Calculated properties

PtSn3Se4S4 (space group P-3m1) / r²SCAN+rVV10 / B0: 38 GPa
GaHf3N2 (space group P63/mmc) / r²SCAN+rVV10 / B0: 202 GPa
Pt₄InBi₂Te (space group P-6m2, No. 187) / r²SCAN / B0: 122 GPa
BiInSnGeTe₆ (space group P-3, No. 147) / r²SCAN+rVV10 / B0: 25 GPa
ZnNi₃O₂(SeO₃)₂ (space group R-3m, No. 166) / r²SCAN+U / B0: 101 GPa
BaSr₄O₅ (space group C2/m, No. 12) / r²SCAN / B0: 88 GPa
HgSi2O5 (space group P21/c) / r²SCAN / B0: 22 GPa
InVO4 (space group P21/m) / r²SCAN+U / B0: 121 GPa [experimental value: InVO4 (CrVO4-type, Cmcm): bulk modulus = 69 GPa]
Ni₄O₃(O₂) (space group R-3m, No. 166) / r²SCAN+U / B0: 202 GPa
InSb2 (space group P-3m1) / r²SCAN / B0: 48 GPa
Cu₂TiTa₃O₁₁ (space group Cc, No. 9) / r²SCAN+U / B0: 182 GPa
Th3As4 (space group I-43d) / r²SCAN / B0: 101 GPa